Compound & Space group & System & Method & Remark & Result \\
\hline
Ru(0001) surface with a monolayer of hydrogen adsorbed at fcc hollow sites & - & N atom (bonded to H, C and N) of intact adsorbed 1,2,4-triazole, adsorbed at a surface density of 0.99 × 10¹⁴ per cm² & RPBE ΔSCF on r²SCAN+rVV10 geometries & its lab check passed, but had no case like this & EB(N 1s) (EF = 0, calibrated to one experimental line) 401.22 eV \\
silicon (100) surface, 2×1 dimer reconstruction, with one chlorine atom on each dimer atom & - & reaction SiH3Cl → SiH3* + Cl* (opening one of the surface's Si-Si bonds), 1.18 nm² surface unit cell, gas-phase pressure of 10 Pa & transition-state theory on HSE06-D3(BJ)//r²SCAN+rVV10 & r2SCAN+rVV10 missed its lab check on sticking probabilities; with estimated vibrations & log10(k/s⁻¹) from the adsorbed state at 250 °C -16.3 \\
otherwise clean Si(001)-2×1 & - & reaction BH2* → BH* + H* (decomposition of an adsorbed fragment; the group's H moves to a surface Si atom that is three or more bonds from its site, and its B atom bonds to a surface Si atom that is two bonds from its site) at the two atoms of one dimer (Si-BH2 and Ge-H), 2.36 nm² cell & RPBE//r²SCAN+rVV10 & r2SCAN+rVV10 missed its lab check on barriers; the starting surface may have a lower form & Ea 1.12 eV; energy barrier of the reverse step 1.92 eV \\
amorphous InGaZnO4 (quenching rate = 3 K/ps) with one O atom replaced by F & - & on the oxygen site formerly bound to zinc at 2.02 and 2.10 Å and to indium at 2.07 and 2.12 Å & HSE06 (relaxed in HSE06) & a learned potential made the glass; not checked against measurements; one site in one model & energy change on filling the oxygen vacancy from ½F2 (charge 0 before and +1 after, Fermi level at the conduction band edge, negative if favourable) -3.97 eV \\
(Ca, Hf)-codoped w-GaN with Ca on 16.7% and Hf on 16.7% of cation sites & - & film orientation (0001), +2% biaxial strain, Ga32Ca8Hf8N48 simulation cell, one quasi-random structure & DFT (PBEsol) & not checked against measurements & a 3.416 Å; c-axis length 5.179 Å \\
CH3CH* dissociation into CH3* and CH* on Rh(111) & - & - & RPBE//rev-vdW-DF2 & - & activation barrier relative to the adsorbed reactant 0.99 eV \\
monoclinic (P21/c) Hf0.5Zr0.5O2 with Sc on 6.25% of the cation sites, compensating vacancies on 1.56% of the O sites and uncompensated vacancies on 3.12% of the O sites & - & stress-free, one quasi-random Hf15Zr15Sc2O61 cell & r2SCAN meta-GGA & not checked against measurements & direction-averaged clamped-strain static permittivity 18.6; average ion-clamped dielectric constant ε∞ 4.99; smallest principal component of the clamped static dielectric tensor 15.7; middle eigenvalue of the static dielectric tensor at fixed strain 19.3; highest principal static relative permittivity at constant strain 20.8 \\
layered hexagonal (held flat) AlN with Ca on 12.5% of the cation sites and Zr on 12.5% of the cation sites & - & stress-free, one quasi-random Al36Ca6Zr6N48 cell & DFT-LDA & not checked against measurements & a 3.411 Å; c-axis length 4.311 Å \\
titanium silicide (TiSi2) & #70 & chlorine interstitial, a < b < c & r2SCAN meta-GGA & a host atom left its site as it relaxed & ΔV_rel, 192-site supercell 24.1 Å³; separation between the defect atom and its nearest Ti neighbour 2.29 Å; Q_Bader(Cl), defect atom -0.92 e \\
SiN* dissociation to N* + Si* over Si-terminated NiSi2(111) & - & - & optB88-vdW//rev-vdW-DF2 & the same calculation in rev-vdW-DF2 missed its lab check; the surface itself rearranges & activation barrier relative to the adsorbed reactant 1.07 eV \\
solid Ga(C6H14NS)2Cl (C6H14NS has SMILES CN(C)CC(C)(C)[S-]) & - & molecular crystal, space group P212121, 4 formula units per primitive cell, hypothetical packing copied from the In analogue & PBE0-D4//rev-vdW-DF2 & the same calculation in rev-vdW-DF2 missed its lab check on differences between like compounds & static-lattice sublimation energy 112.3 kJ/mol; Δ_subH at 298 K (approximated by static Δ_subE − 2RT) 107.3 kJ/mol; dispersion component (D4) of the static energy of sublimation 114.3 kJ/mol \\
Al & #225 & H_i–H_i defect pair, 108-site cell, d(H–H) = 2.79 Å, 1 host neighbor in common, CN(H–Al) = 4 for each & r2SCAN meta-GGA & - & relaxation volume change ΔV_rel on pairing 0.2 Å³; maximum host-atom displacement 0.19 Å; Bader charge on H -1.18 e; shortest H-Al interatomic distance 1.83 Å \\
monoclinic (P21/c) ZrO2 with Y on 12.5% of the cation sites and compensating vacancies on 3.12% of the O sites, with the dopants clustered on neighbouring sites & - & fully relaxed Zr28Y4O62 supercell & r2SCAN meta-GGA & not checked against measurements; the polar phase is strongly distorted & ΔE vs. Pca2_1 -31.4 meV per formula unit \\
β-Ga2O3 & C2/m & W on Ga's site, on the Ga site with 6 O neighbours at a mean 2.00 Å, net spin 1 μB at charge +2 and 2 μB at charge +1 & HISS & - & ΔQ in the one-dimensional configuration coordinate diagram (+2/+1) 1.79 amu^½ Å; largest atomic displacement between the +2 and +1 charge states 0.14 Å \\
silicon dangling bond backed by one atom each of germanium, oxygen and silicon with added fluorine close to where HfO2/SiO2 meets Si0.75Ge0.25(001) strained to silicon & - & interface 1 (upper (001) face of Si0.75Ge0.25 under SiO2), 0.6 Å into Si0.75Ge0.25 & HISS & one site in one model; the site was built around H, so may be tight; a lower structure may be missing; not checked against measurements & energy required to remove the F atom to a free neutral atom at fixed defect charge 0 6.09 eV; fluorine binding energy referenced to the free atom (Fermi energy at the Si0.75Ge0.25 valence-band maximum, positive if favourable) 5.74 eV; binding energy relative to an isolated F atom with the Fermi level at midgap of Si0.75Ge0.25 (positive = bound) 6.09 eV; energy released on binding a free F atom with the Fermi level at the bottom of the Si0.75Ge0.25 conduction band 6.09 eV \\
gas-phase reaction SiH3CH3 → CH4 + SiH2 & - & - & r²SCAN-D4//PBE0-D3(BJ) & not checked against measurements & enthalpy of reaction at 298 K 239.8 kJ/mol \\